Calculated properties

LAK predicts that InTi5 (P-6m2) (at 10 GPa) has an electronic density of states near the Fermi level (within about 0.2 eV) of 0.773 states/eV per atom.